Computed values

- BaMg2AgAu (#107), 197Au Mössbauer spectrum: r²SCAN ΔE_Q(Au) -1.28 mm/s, EFG V_zz (Au) -12.1 ×10²¹ V/m², η_Q(Au) 0.00